1. one Cr atom on free-standing pristine monolayer 1H-MoS2, at 2% biaxial tension, transition-state structure for through-plane migration across the sheet: r2SCAN+rVV10 E_def of the sheet 4.29 eV